{"formula": "NaSnSbTe3", "sg": "P3m1", "xc": "r2SCAN+rVV10", "nearest neighbours (Sn–Te) [Å]": 3.05, "nearest neighbours (Sb–Te) [Å]": 3.09, "nearest neighbours (Na–Te) [Å]": 3.22}
{"formula": "Al2CdBr8", "sg": "C2/m, no. 12", "xc": "r2SCAN+rVV10", "nearest neighbours (Al–Br) [Å]": 2.26, "nearest neighbours (Cd–Br) [Å]": 2.77}
{"formula": "Rb2SeS", "sg": "Cmcm, no. 63", "xc": "r2SCAN+rVV10", "nearest neighbours (Se–S) [Å]": 2.27, "nearest neighbours (Rb–S) [Å]": 3.28}
{"formula": "U2CaSrO8", "sg": "R-3m, no. 166", "xc": "DFT (r2SCAN)", "nearest neighbours (U–O) [Å]": 1.96, "nearest neighbours (Ca–O) [Å]": 2.41, "nearest neighbours (Sr–O) [Å]": 2.52}
{"formula": "Cu12Y4Ba8O27", "sg": "C2/m, no. 12", "xc": "DFT (r2SCAN)", "nearest neighbours (Cu–O) [Å]": 1.80, "nearest neighbours (Y–O) [Å]": 2.37, "nearest neighbours (Ba–O) [Å]": 2.70}
{"formula": "C6H9N15O4", "sg": "P-1, no. 2", "xc": "r2SCAN+rVV10", "nearest neighbours (H–N) [Å]": 1.01, "nearest neighbours (O–N) [Å]": 1.23, "nearest neighbours (N–N) [Å]": 1.29, "nearest neighbours (C–N) [Å]": 1.31}
{"formula": "C18H20N4NiO6", "sg": "P-1, no. 2", "xc": "r2SCAN+rVV10", "nearest neighbours (H–O) [Å]": 0.98, "nearest neighbours (N–H) [Å]": 1.02, "nearest neighbours (H–C) [Å]": 1.08, "nearest neighbours (C–O) [Å]": 1.25, "nearest neighbours (N–C) [Å]": 1.32, "nearest neighbours (N–Ni) [Å]": 2.04}
{"formula": "Co4Ca3Si4", "sg": "I-43m, no. 217", "xc": "DFT (r2SCAN)", "nearest neighbours (Co–Si) [Å]": 2.25, "nearest neighbours (Ca–Si) [Å]": 2.90}
{"formula": "PbTlK2Br6", "sg": "P21/c, no. 14", "xc": "r2SCAN+rVV10", "nearest neighbours (Pb–Br) [Å]": 2.96, "nearest neighbours (Tl–Br) [Å]": 2.96, "nearest neighbours (K–Br) [Å]": 3.27}
{"formula": "Na2KRbI4", "sg": "P2/m, no. 10", "xc": "r2SCAN+rVV10", "nearest neighbours (Na–I) [Å]": 3.23, "nearest neighbours (K–I) [Å]": 3.51, "nearest neighbours (Rb–I) [Å]": 3.56}
{"formula": "Ca4Cs3F12", "sg": "Im-3m, no. 229", "xc": "DFT (r2SCAN)", "nearest neighbours (Ca–F) [Å]": 2.26, "nearest neighbours (Cs–F) [Å]": 3.09}
{"formula": "TcK5O6", "sg": "C2/m, no. 12", "xc": "DFT (r2SCAN)", "nearest neighbours (Tc–O) [Å]": 1.89, "nearest neighbours (K–O) [Å]": 2.58}
{"formula": "SnZnAg2Ba", "sg": "Imm2, no. 44", "xc": "DFT (r2SCAN)", "nearest neighbours (Ag–Zn) [Å]": 2.64, "nearest neighbours (Zn–Sn) [Å]": 2.74, "nearest neighbours (Ba–Ag) [Å]": 3.54}
{"formula": "NiThPH", "sg": "P4/nmm, no. 129", "xc": "DFT (r2SCAN)", "nearest neighbours (Ni–P) [Å]": 2.33, "nearest neighbours (Th–H) [Å]": 2.44}
{"formula": "C14H12N4O3", "sg": "P-1, no. 2", "xc": "r2SCAN+rVV10", "nearest neighbours (C–H) [Å]": 1.08, "nearest neighbours (C–O) [Å]": 1.21, "nearest neighbours (C–N) [Å]": 1.30, "nearest neighbours (C–C) [Å]": 1.39}
{"formula": "Ga6Pt2Pd", "sg": "P-3m1, no. 164", "xc": "DFT (r2SCAN)", "nearest neighbours (Pd–Ga) [Å]": 2.56, "nearest neighbours (Pt–Ga) [Å]": 2.56}
{"formula": "Co2Pd3", "sg": "R-3m", "xc": "DFT (r2SCAN)", "nearest neighbours (Co–Co) [Å]": 2.44, "nearest neighbours (Co–Pd) [Å]": 2.60, "nearest neighbours (Pd–Pd) [Å]": 2.69}
{"formula": "NiSrF6", "sg": "R-3, no. 148", "xc": "r2SCAN+U", "nearest neighbours (Ni–F) [Å]": 1.77, "nearest neighbours (Sr–F) [Å]": 2.48}
{"formula": "ScLaSi3", "sg": "Cmcm, no. 63", "xc": "DFT (r2SCAN)", "nearest neighbours (Si–Si) [Å]": 2.34, "nearest neighbours (Sc–Si) [Å]": 2.71, "nearest neighbours (La–Si) [Å]": 3.12}
{"formula": "Au2AgHf", "sg": "Fm-3m, no. 225", "xc": "DFT (r2SCAN)", "nearest neighbours (Ag–Au) [Å]": 2.86, "nearest neighbours (Hf–Au) [Å]": 2.86}
{"formula": "La5Ru2Au2", "sg": "Cmce", "xc": "DFT (r2SCAN)", "nearest neighbours (La–Ru) [Å]": 2.85, "nearest neighbours (La–Au) [Å]": 3.17}
{"formula": "Fe2Pd8Ag", "sg": "C2/m", "xc": "DFT (r2SCAN)", "nearest neighbours (Fe–Pd) [Å]": 2.61, "nearest neighbours (Pd–Ag) [Å]": 2.72}
{"formula": "Pd3CaSr2Sb4", "sg": "P-4m2, no. 115", "xc": "r2SCAN+rVV10", "nearest neighbours (Pd–Sb) [Å]": 2.67, "nearest neighbours (Ca–Sb) [Å]": 2.97, "nearest neighbours (Sr–Sb) [Å]": 3.51}
{"formula": "Rb3NaTe2", "sg": "Ibam", "xc": "r2SCAN+rVV10", "nearest neighbours (Na–Te) [Å]": 3.19, "nearest neighbours (Rb–Te) [Å]": 3.52}
{"formula": "Fr3TiTe3", "sg": "C2/m", "xc": "r2SCAN+rVV10", "nearest neighbours (Ti–Te) [Å]": 2.66, "nearest neighbours (Fr–Te) [Å]": 3.76}
{"formula": "Mn3Sr5O12F", "sg": "P63/m, no. 176", "xc": "r2SCAN+U", "nearest neighbours (Mn–O) [Å]": 1.68, "nearest neighbours (Sr–F) [Å]": 2.44, "nearest neighbours (Sr–O) [Å]": 2.50}
{"formula": "NdPuN2I", "sg": "P21/m", "xc": "DFT (r2SCAN)", "nearest neighbours (Pu–N) [Å]": 2.13, "nearest neighbours (Nd–N) [Å]": 2.36, "nearest neighbours (Nd–I) [Å]": 3.42}
{"formula": "K3Yb(PO4)2", "sg": "C2/m", "xc": "DFT (r2SCAN)", "nearest neighbours (P–O) [Å]": 1.51, "nearest neighbours (Yb–O) [Å]": 2.20, "nearest neighbours (K–O) [Å]": 2.61}
{"formula": "Mg5NiAu4", "sg": "P4/mmm", "xc": "DFT (r2SCAN)", "nearest neighbours (Mg–Ni) [Å]": 2.69, "nearest neighbours (Mg–Au) [Å]": 2.79}
{"formula": "Bi2ScKCs2", "sg": "Ibam, no. 72", "xc": "r2SCAN+rVV10", "nearest neighbours (Sc–Bi) [Å]": 2.96, "nearest neighbours (K–Bi) [Å]": 3.52, "nearest neighbours (Cs–Bi) [Å]": 3.93}
{"formula": "BiErGeO5", "sg": "Pbca, no. 61", "xc": "DFT (r2SCAN)", "nearest neighbours (Ge–O) [Å]": 1.74, "nearest neighbours (Bi–O) [Å]": 2.15, "nearest neighbours (Er–O) [Å]": 2.27}
{"formula": "Co3Zr2Ge2", "sg": "R3m, no. 160", "xc": "DFT (r2SCAN)", "nearest neighbours (Zr–Co) [Å]": 2.51, "nearest neighbours (Co–Ge) [Å]": 2.53}